We ran DFT-r2SCAN on InIrF6 in Fm-3m, cubic and found that its D_calc is 5.21 g cm⁻³, its signed distance to the hull of all other phases (positive above) is 92 meV/atom and its cohesive energy E_c is 3.93 eV atom⁻¹.

We ran DFT-r2SCAN on Ti2NbC in P6_3/mmc, hexagonal and found that its average volume per atom is 14 A^3/atom.